{"formula": "SnCa2S2O2", "sg": "Pbam, orthorhombic", "xc": "r²SCAN", "remark": "doubtful: the cell and its end members may not have kept one structure", "energy of mixing from Ca2SnO4 and Ca2SnS4 in the Pbam structure [meV/atom]": 212.8}